Calculated properties

Within HISS, N on O's site in amorphous In-Ga-Zn oxide (In:Ga:Zn = 1:1:4) (at an O site originally bonded to Zn at 1.87 Å, Zn at 1.92 Å, Zn at 1.93 Å, In at 2.24 Å, Fermi level at the conduction band minimum, against ½N2 and ½O2) (remark: a learned potential made the glass; not checked against measurements, and a related check on crystals missed; a single hole may be bound too weakly; one site in one model) is found to have a formation energy (charge 0) of 5.03 eV. Within r²SCAN+rVV10//rev-vdW-DF2, P2/Ru(0001) (remark: the same calculation in rev-vdW-DF2 missed its lab check; a pose with a barely broken bond is lower; some starts fell apart, so it may be short-lived) is found to have a formation energy (against PH3(g) and H2(g)) of -3.79 eV. Within RPBE//rev-vdW-DF2, Rh(CH2CHCH2)(CO)/Rh(111) (remark: the same calculation in rev-vdW-DF2 missed its lab check) is found to have a formation energy (against Rh(s), CH4(g), H2O(g) and H2(g)) of 4.81 eV. Within HISS, oxygen interstitial in a-InGaZnO4 (at a site where it rests at charge 0 as a peroxide ion, with O bonded to Zn at 1.95 Å, Zn at 2.06 Å, and O bonded to Ga at 1.90 Å, In at 2.32 Å, Fermi level at the conduction band minimum, against ½O2) (remark: a learned potential made the glass; not checked against measurements, and a related check on crystals missed; a single hole may be bound too weakly; one site in one model) is found to have a formation energy (charge -1) of 0.50 eV. Within optB88-vdW//rev-vdW-DF2, Al(CH3)/Mo(110) (remark: the same calculation in rev-vdW-DF2 missed its lab check) is found to have a formation energy (against Al(s), CH4(g) and H2(g)) of -0.73 eV. Within RPBE//rev-vdW-DF2, CH2N on Si-terminated Mo5Si3(110) (remark: the same calculation in rev-vdW-DF2 missed its lab check) is found to have a formation energy (against CH4(g), NH3(g) and H2(g)) of 1.47 eV. CH2CHCH2* on Ni/Si-terminated NiSi(111) was studied in optB88-vdW//rev-vdW-DF2 (remark: the same calculation in rev-vdW-DF2 missed its lab check), where its formation energy (against CH4(g) and H2(g)) equals 1.16 eV. H_i point defect near the interface of a-Al2O3 on a-InGaZn4O7 (2.1 Å into the amorphous InGaZn4O7 from interface 2, bonded to 1 O at charge +1, bonded to 1 O at charge -1, Fermi level at the VBM of amorphous InGaZn4O7, against H2 molecules) was studied in HISS (remark: one site in one model; not checked against measurements), where its formation energy (charge +1) equals -3.14 eV.